Simulation summary

Formula & Case & Theory & Remark & Mixing enthalpy ΔH$_{mix}$ with respect to PtSe$_{2}$ and PtS$_{2}$ in the same 2D structure [meV per atom] \\
\hline
Pt$_{3}$SeS$_{5}$ & two-dimensional (2D) nanosheet & PW91 & doubtful: it includes the strain energy of another functional's geometry & 3.672 \\